Simulation summary

PBEsol run on Ti3VO8 (C2/m), +0.75% biaxial strain in the (100) plane finished: a-axis length = 9.070 Å, unit cell dimension b = 5.870 Å, unit cell dimension c = 4.612 Å, ρ = 4.362 g/cm3, average nearest-neighbor distance ⟨dNN⟩ = 1.927 Å, shortest Ti nearest-neighbour distance = 1.936 Å